[r2SCAN with independent particles and HSE06's gap, where absorption reaches 1 per μm] Sb4Te3S3 (space group #26) (remark: by direct transitions alone, 0.29 eV above the indirect gap): E(α = 1 μm⁻¹) = 1.51 eV
[r2SCAN with independent particles and HSE06's gap, where absorption reaches 1 per μm] gamma-silver tungstate, gap: HSE06, wavelength: 589, thickness: 500 (remark: 0.93 eV above the gap): E(α = 1 μm⁻¹) = 4.29 eV
[r2SCAN+U with independent particles and r2SCAN+U's gap, where absorption reaches 1 per μm] wolframite-type manganese molybdate (space group #13) (remark: by direct transitions alone, 0.16 eV above the indirect gap): E(α = 1 μm⁻¹) = 1.96 eV
[r2SCAN+D4 with independent particles and HSE06's gap, where absorption reaches 1 per μm] β′-As2Te3 (space group P21/m) (remark: by direct transitions alone, 0.12 eV above the indirect gap): E(α = 1 μm⁻¹) = 0.81 eV
[r2SCAN with independent particles and r2SCAN's gap, where absorption reaches 1 per μm] V3MoO6 (space group #146), gap: own, wavelength: 589, thickness: 50 (remark: by direct transitions alone, 0.22 eV above the indirect gap): E(α = 1 μm⁻¹) = 0.28 eV
[r2SCAN with independent particles and HSE06's gap, where absorption reaches 1 per μm] Tl2CdGeTe4 (space group #121), gap: HSE06, wavelength: 589, thickness: 500 (remark: 0.44 eV above the gap): E(α = 1 μm⁻¹) = 1.41 eV
[r2SCAN+U with independent particles and r2SCAN+U's gap, where absorption reaches 1 per μm] HfV2O6 (space group Pbcn): E(α = 1 μm⁻¹) = 0.98 eV
[r2SCAN+rVV10 with independent particles and HSE06's gap, where absorption reaches 1 per μm] Rb2NaNbS4 (space group #70): E(α = 1 μm⁻¹) = 3.60 eV
[r2SCAN with independent particles and HSE06's gap, where absorption reaches 1 per μm] Ti(SeO3)2 (space group #14), gap: HSE06, wavelength: 589, thickness: 500: E(α = 1 μm⁻¹) = 4.19 eV
[r2SCAN with independent particles and HSE06's gap, where absorption reaches 1 per μm] NdCuTe2 (space group #14): E(α = 1 μm⁻¹) = 1.23 eV
[r2SCAN with independent particles and HSE06's gap, where absorption reaches 1 per μm] NdSb3Te6 (space group #166) (remark: by direct transitions alone, 0.30 eV above the indirect gap): E(α = 1 μm⁻¹) = 1.10 eV
[r2SCAN+U with independent particles and HSE06's gap, where absorption reaches 1 per μm] tetragonal spinel copper chromite, gap: HSE06, wavelength: 589, thickness: 30 (remark: by direct transitions alone, 0.16 eV above the indirect gap): E(α = 1 μm⁻¹) = 2.26 eV
[r2SCAN+U with independent particles and r2SCAN+U's gap, where absorption reaches 1 per μm] CaCuGe2O6 (space group C2/c) (remark: by direct transitions alone, 0.22 eV above the indirect gap): E(α = 1 μm⁻¹) = 2.30 eV
[r2SCAN with independent particles and HSE06's gap, where absorption reaches 1 per μm] Li2MgGeTe4 (space group I-42m) (remark: by direct transitions alone, 0.30 eV above the indirect gap): E(α = 1 μm⁻¹) = 1.98 eV
[r2SCAN with independent particles and HSE06's gap, where absorption reaches 1 per μm] Ba2Sc2O5 (space group #46) (remark: 0.48 eV above the gap): E(α = 1 μm⁻¹) = 4.69 eV
[r2SCAN+rVV10 with independent particles and HSE06's gap, where absorption reaches 1 per μm] magnesium germanium arsenide (space group #122): E(α = 1 μm⁻¹) = 1.78 eV